compound & space group & system & theory & remark & B-N bond length (most elongated bond of this type) under a shear strain of 24.5% [Å] & B-N bond length (most elongated bond of this type) under a shear strain of 28% [Å] & B-N bond length (most elongated bond of this type) under a shear strain of 31.5% [Å] & B-N bond length (most elongated bond of this type) under a shear strain of 35% [Å] & B-N bond length (most elongated bond of this type) under a shear strain of 38.5% [Å] & B-N bond length (most elongated bond of this type) under a shear strain of 42% [Å] \\
\hline
BN & P6₃/mmc, no. 194 & layered hexagonal polymorph, sheared along [1̄21̄0] on (101̄0) planes, other stresses relaxed & r²SCAN+rVV10 & past the first instability in r2SCAN+rVV10 & 1.557 & 1.577 & 1.600 & 1.625 & 1.658 & 1.686 \\